Crystal  Symmetry  Case  Method  Remark  Result
bare Ru(0001)  -  reaction [C5H14NSi]* + Ta(NtBu)(NMe2)3 → NMe2* + [C5H14NSi]Ta(NtBu)(NMe2)2* (Ta(NtBu)(NMe2)3 = (tert-butylimido)tris(dimethylamido)tantalum) at a full inhibitor layer of (dimethylamino)trimethylsilane (bound by SiMe3(NMe2) → SiC5H14N* + ½ H2; 1.9 per nm²), 1.57 nm² cell  optB88-vdW//r²SCAN+rVV10  not checked against measurements; from a constrained structure, not a true saddle  transition-state energy (relative to the separated reactants) 2.07 eV; activation barrier (from the adsorbed state) 2.73 eV
the gas-phase dissociative ionization e⁻ + IrCp(C2Me2) → IrCp⁺ + MeC≡CMe + 2 e⁻  -  C2Me2: 2-butyne  B2GP-PLYP-D3(BJ)//ωB97X-D3(BJ)  not checked against measurements  thermochemical threshold energy at 0 K 10.98 eV
monoclinic InGaZnO4  P2/m  interstitial O adjacent to interstitial O, Ga and Zn ordered in rows, charge -2, C1 symmetry, atom: the defect's O nearest to Ga, with 2 Ga and 1 Zn as neighbours  DFT-r2SCAN  the structure may be metastable in r2SCAN; may depend on the cell's size and k-points  single-atom (Einstein) wavenumber (stiffest axis, with all other atoms held) 749 cm-1; single-atom (Einstein) wavenumber (middle axis, with all other atoms held) 569 cm-1; single-atom (Einstein) wavenumber (softest axis, with all other atoms held) 339 cm-1
aqueous GeH2(SiH3)-SiH3 + OH⁻ reaction (Ge–Si cleavage, SiGe cluster model)  -  reactants plus 3 explicit H2O, etchant conc. 1 M, direct non-adduct route  ωB97M-V/SMD//B3LYP-D4  this method missed its lab check; the change with temperature is unreliable; ωB97M-V's barriers for Ge and SiGe are far above those from measured etch rates  Gibbs energy barrier at 80 °C (largest rise from the reactants or any minimum reached first) 130.6 kJ/mol; log10 of the Eyring rate per bond in s⁻¹ (80 °C, 1 mol/L of etchant) -6.4
HfO2(-111) (monoclinic, fluorinated surface, 18.3 F/nm²)  -  ligand transfer F* + AlCl(CH3)2 → CH3* + AlFCl(CH3), which hands CH3 to a top Hf atom (originally bonded to 5 F and 3 O; already with 2 CH3 in place of as many F), lateral cell area of 1.31 nm²  r²SCAN+rVV10  not checked against measurements; the starting surface has a lower form; the surface is metastable, as it has a lower form  adsorption energy before reaction (negative if bound) -1.42 eV
AlClI2 adsorbed on Al/Ni-terminated NiAl(110)  -  -  RPBE//rev-vdW-DF2  the same calculation in rev-vdW-DF2 missed its lab check; a pose with a barely broken bond is lower; some starts fell apart, so it may be short-lived  adsorption energy (negative if bound) -0.80 eV; formation energy (against Al(s), HCl(g), HI(g) and H2(g)) -3.54 eV
amorphous In-Ga-Zn-O (In:Ga:Zn = 1:1:2)  -  O atom (bonded to 1 In and 3 Zn; 3.68 Å from the defect) at interstitial H (charge -1; as a hydroxyl; nearest metals Zn at 2.3 Å, In at 2.5 Å, In at 2.8 Å, Zn at 2.8 Å and Ga at 3.1 Å)  DFT-r2SCAN  such values missed their lab check; a learned potential made the glass; it may ionize in a larger cell; metals trap two of the electrons, and in HSE06 such forms are almost never as stable as charge +1; includes a lasting rearrangement of the glass; the sign means little, as η is near 1  quadrupole coupling C_Q of ¹⁷O 1.55 MHz; field-gradient asymmetry η 0.94
the gas-phase protolysis SiH2Cl2 + HN(CH3)2 → SiHCl2N(CH3)2 + H2  -  -  transition-state theory with Eckart tunneling on PW6B95-D3(BJ)//ωB97X-D3(BJ)  the same calculation in ωB97M-V missed its lab check on rates  log10 of the rate constant in cm³ molecule⁻¹ s⁻¹ (100 °C, high-pressure limit) -30.3; log10 of the rate constant in cm³ molecule⁻¹ s⁻¹ (200 °C, high-pressure limit) -27.2; log10 of the rate constant in cm³ molecule⁻¹ s⁻¹ (300 °C, high-pressure limit) -25.0; log10 of the rate constant in cm³ molecule⁻¹ s⁻¹ (400 °C, high-pressure limit) -23.4
β-Si3N4(0001) with surface group densities of 6.0 nm⁻² for NH2 and 6.0 nm⁻² for NH  -  etch step (*N)2(*NH)Si(OCH3) + HF(g) + H2O(g) → (*N)2(*NH)SiF + CH3OH(g) + H2O(g) (HF replacing OCH3, with H2O as the proton's relay), periodic slab with a lateral area of 1.50 nm²  HSE06-D3(BJ)//r²SCAN+rVV10  r2SCAN+rVV10 missed its lab check on barriers; a lower path may exist  activation barrier (from the adsorbed state) 1.84 eV; transition-state energy (relative to the separated reactants) 0.60 eV; reverse barrier (from the adsorbed products) 1.91 eV
bcc W(100) with 8.1 N atoms per nm², deposited at random and annealed  -  mean of 2 samples, 161 Å² surface cell  LAK + Boltzmann transport  the same calculation in r2SCAN missed its lab check; the bare face reconstructs in this cell  diffuseness 1 - p of electron scattering (share of drift momentum lost, 0 if specular) 0.866; added resistivity times thickness per surface of a thick film 19.86 μΩ cm nm
gas-phase dissociation SnCl4(py) → SnCl4 + pyridine  -  py: pyridine  ωB97M-V//ωB97X-D3(BJ)  not checked against measurements  bond dissociation energy at 0 K 0.66 eV
Ti(0001) with 7.6 F/nm² on the terrace  -  etch step *TiF + *F → TiF2(g) (the Ti is an adatom, and takes F from the terrace), lateral cell area of 1.19 nm²  RPBE//r²SCAN+rVV10  not checked against measurements; its electronic state is in doubt; r2SCAN+rVV10's magnetism here may be an artefact; the open-shell product is less sure  desorption energy of the gaseous product 2.90 eV; desorption energy of the gaseous product (from its lowest adsorbed form found) 3.00 eV